First-principles data

Task: estimate the r²SCAN+rVV10 result for the etch step *AlCl + HCl(g) → *AlCl-Cl + H (on 1 Cl) (HCl splitting its H-Cl bond) on chlorinated (0001) face of α-phase Al2O3 with surface densities of 5.1 nm⁻² for terminal Cl and 5.1 nm⁻² for μ-OH (supercell cross-section 1.37 nm²).
Answer: energy of the highest occupied state of the initial slab, referenced to vacuum -8.77 eV, energy of the lowest unoccupied state of the initial slab, referenced to vacuum -2.81 eV and change in surface-normal dipole per cell at the TS vs. the pre-reaction surface (outward positive) 0.25 e Å

Task: estimate the r²SCAN+rVV10 result for the etch step (*O)SiF3 + NH3(g) → *OH + SiF3(NH2)(g) (NH3 breaking the last Si-O back bond; once the site has reacted with 2 HF) on α-cristobalite SiO2(101) surface with 4.9 single silanols/nm² (supercell cross-section 1.63 nm²).
Answer: E_HOMO of the reacted slab (E_vac = 0, any gas product removed) -7.79 eV, E_LUMO of the reacted slab (E_vac = 0, any gas product removed) -1.35 eV and change in perpendicular dipole moment per cell from the starting surface to the end of the step (positive towards the vacuum, any evolved gas removed) 0.36 e Å

Q: What does r²SCAN+rVV10 give for the etch step (*Si)SnF3 + *Si-F → *Si + *Si + SnF4(g) (SnF4 leaving, with a neighbour's F; once the site has reacted with 2 F2; Sn in place of the reacting Si atom) on Si(100)(2×1) with two F atoms per dimer (one on each Si) (supercell cross-section 1.18 nm²) (remark: its k-points omit Γ, so the gap may be too wide)?
A: The energy of the highest occupied state of the initial slab, referenced to vacuum is -7.17 eV and the energy of the lowest unoccupied state of the initial slab, referenced to vacuum is -5.54 eV.

Task: estimate the r²SCAN+rVV10 result for the etch step (*Ge)(*GeH)2GeH + H(g) → (*GeH)2GeH2 + *Ge• (H• breaking the Ge-Ge back bond) on Ge(110) surface with each topmost Ge atom bonded to one H atom (supercell cross-section 1.36 nm²) (remark: its k-points omit Γ, so the gap may be too wide).
Answer: energy of the highest occupied state of the initial slab, referenced to vacuum -4.97 eV and energy of the lowest unoccupied state of the initial slab, referenced to vacuum -2.84 eV

Q: What does r²SCAN+rVV10 give for the reaction SiMe3(NMe2) → SiMe3* + NMe2* (dissociative adsorption) on bare a-HfO2 (slab area 1.19 nm² per cell) (remark: one patch of a glass that a learned potential made)?
A: The energy of the slab's highest occupied state with respect to vacuum prior to reaction is -7.09 eV, the E_LUMO of the slab vs. vacuum (before the step) is -2.84 eV and the change in the cell's outward dipole (with the products adsorbed, from the surface before the step) is 0.25 e Å.

Q: What does r²SCAN+rVV10 give for a neutral C atom on Si's site in clean Si(001)-2×1, calculated in a cell of four dimers (slab area 1.18 nm² per cell) (remark: its k-points omit Γ, so the gap may be too wide)?
A: The highest occupied level of the slab (with C in the top atomic layer, relative to vacuum) is -5.20 eV, the lowest unoccupied level of the slab (with C in the top atomic layer, relative to vacuum) is -4.76 eV, the highest occupied level of the slab (with C in the second atomic layer, relative to vacuum) is -5.25 eV and the lowest unoccupied level of the slab (with C in the second atomic layer, relative to vacuum) is -4.98 eV.

Task: estimate the r²SCAN+rVV10 result for the etch step (*N)2SiF2 + HF(g) + H2O(g) → (*N)SiF3 + *NH + H2O(g) (HF breaking the Si-N back bond, with H2O as the proton's relay; once the site has reacted with 1 HF) on amorphous Si3N4 with 4.3 F and 4.3 NH per nm² (at the Si that starts bonded to F at 1.58, F at 1.58, N at 1.72 and N at 1.74 Å, whose 1.72 Å bond breaks, 1.16 nm² cell) (remark: its edge-sharing tetrahedra may be unusually reactive; one patch of a glass that a learned potential made; one site of one small amorphous model; the surface is metastable, as it has a lower form).
Answer: E_HOMO of the reacted slab (E_vac = 0, any gas product removed) -6.06 eV, E_LUMO of the reacted slab (E_vac = 0, any gas product removed) -1.87 eV and change in perpendicular dipole moment per cell from the starting surface to the end of the step (positive towards the vacuum, any evolved gas removed) 0.14 e Å

Q: What does r²SCAN+rVV10 give for the etch step *Al + *OH + HF(g) + H2O(g) → *Al-F + H2O(g) + H2O(g) (HF turning OH into H2O, with H2O as the proton's relay) on AlN(0001), with OH on three in four of the top Al atoms and H2O on the rest (1.00 nm² cell) (remark: one edge is a state of the slab's back; the polar slab has an unscreened field; the surface is metastable, as it has a lower form)?
A: The energy of the highest occupied state of the initial slab, referenced to vacuum is -6.93 eV and the energy of the lowest unoccupied state of the initial slab, referenced to vacuum is -3.46 eV.

Task: estimate the r²SCAN+rVV10 result for surface-hydroxylated m-ZrO2(-111) having 4.5 bridging hydroxyls (OH) per nm² and then taking up 6.0 HCl/nm² (1.33 nm^2 surface supercell) (remark: a rebuilt layer, which a real surface needn't reach).
Answer: highest occupied state of the slab relative to the vacuum level -7.78 eV and LUMO level of the slab relative to vacuum -3.87 eV

Q: What does r²SCAN+rVV10 give for the etch step (*Ge)2(*GeH)Si(OH) + H2O(g) + H2O(g) → (*Ge)(*GeH)Si(OH)2 + *GeH + H2O(g) (H2O breaking the Si-Ge back bond, with a second H2O as the proton's relay) on Si0.5Ge0.5(100)-(2×1), with one H on each dimer atom (at the Si that starts bonded to O at 1.66, Ge at 2.39, Ge at 2.39 and Ge at 2.46 Å, whose 2.39 Å bond breaks, 1.22 nm² cell) (remark: its k-points omit Γ, so the gap may be too wide; one random arrangement of the alloy)?
A: The energy of the highest occupied state of the initial slab, referenced to vacuum is -4.91 eV, the energy of the lowest unoccupied state of the initial slab, referenced to vacuum is -3.27 eV and the E_HOMO of the reacted slab (E_vac = 0, any gas product removed) is -4.94 eV.

Q: What does r²SCAN+rVV10 give for the clean (111) surface of bixbyite In2O3 (1.78 nm^2 surface supercell)?
A: The highest occupied state of the slab relative to the vacuum level is -6.51 eV and the LUMO level of the slab relative to vacuum is -5.09 eV.

Q: What does r²SCAN+rVV10 give for initially clean w-ZnO(10-10) after exchanging 0.7 O per nm² for 2 Cl each (1.34 nm^2 surface supercell)?
A: The highest occupied state of the slab relative to the vacuum level is -6.22 eV and the LUMO level of the slab relative to vacuum is -4.92 eV.